CeMg2 Laves phase: theory against experiment

Lattice constant a
- calculated, PBEsol: 8.498 Å
- experiment: 8.68 Å (Cu2Mg type (C15), phase listed for 615-750 C)

Band gap
- calculated, PBEsol: 0.00 eV
- calculated, r²SCAN+rVV10: 0.00 eV
- calculated, PBE: 0.00 eV
- experiment: 0 eV (MgCu2 type, a metal, no gap)

Density
- calculated, PBEsol: 4.086 g/cm³
- experiment: 3.907 g/cm³